Calculated properties

compound, symmetry, case, method, remark, interatomic separation r(S-C) for the 3 C atoms closest to S [Å], distance between S and its 4th closest C neighbour [Å]
C, Fd-3m, "S on C's site, neutral", DFT-HSE06, "from a small supercell, whose images affect the defect strongly", 1.67, 1.93